Computed values

Ta3AgAu (space group I4mm) by EAM (force field) (remark: doubtful: it relaxed to a cell whose proportions differ from the given one's by over 8%) → shear modulus (Hill average) 45.00 GPa, Young's modulus (Hill average) 122.5 GPa, energy of mixing from Ta3Ag2 and Ta3Au2 in the I4/mmm structure -5.909 meV/atom, Poisson's ratio (Hill average) 0.361, longitudinal speed of sound in a polycrystal 3.664 km/s, transverse speed of sound in a polycrystal 1.708 km/s
ZrMo2O8 (space group C2/m), Sc substituting for Zr, 1 in 4 by DD-r2SCANH (remark: doubtful: the k-mesh, or the interpolation on it, may be too coarse) → theoretical widest gap near the Fermi level 4.505 eV, theoretical gap between filled and empty levels 0.714 eV
Ti$_{12}$Mo$_{2}$FeNi (space group Cmmm, orthorhombic) by PET-OMat-S (machine-learned potential) → transverse speed of sound in a polycrystal 2.719 km/s, elastic Debye temperature 361.4 K
trigonal GeSb$_{4}$Te$_{7}$, titanium-for-germanium substitution, 1-in-4 replacement by HSE06 (remark: doubtful: the moment doesn't fit the electron count, so bands are partly filled on this k-mesh) → theoretical widest gap near the Fermi level 0.486 eV, theoretical gap between filled and empty levels 0.000 eV, net spin moment of the cell 1.5 μB, largest spin moment on one atom 0.936 μB; vs lab value: GeSb4Te7 (amorphous): optical gap = 0.5 eV (film, optical transmission)
CdHg3S2Te2 (space group R3m), (11-20) surface, 6.6 Å film by LDA → theoretical smallest direct gap 0.918 eV
In$_{4}$GeS$_{3}$ (space group I4/mmm, tetragonal) by PET-MAD-S 1.6 (machine-learned potential) (remark: without LO-TO splitting) → top optical phonon 204 cm-1
Ni$_{2}$AuGa, (100) film, thickness: approx. 9 Å, indexing: ordered cell, substitution: Co for outermost Ni by optB88-vdW → net moment 0.24 μB/atom
MgAgLa$_{4}$HgSn (space group Pmmm, orthorhombic) by LDA → volume 28.0 Å³/atom
LaCoBC (space group P4/nmm, tetragonal) by vdW-DF-cx → density of states within about 0.2 eV of the Fermi level 0.989 states/eV per atom, spin polarisation near the Fermi level -30.80 %, largest spin moment on one atom 0.297 μB
PtAgBi6 (space group R-3) by r2SCAN → volume 29.3 Å³/atom
Ti2VMo5 (space group I4/mmm), Ta substituting for V, 1 in 4 by BLYP → density of states within about 0.4 eV of the Fermi level 1.005 states/eV per atom
VCr$_{2}$Mn$_{3}$ (110) surface (space group P4/mmm, tetragonal), 9.9-Å-thick slab by LDA (remark: doubtful: it includes the strain energy of another functional's geometry) → surface energy 3.33 J/m2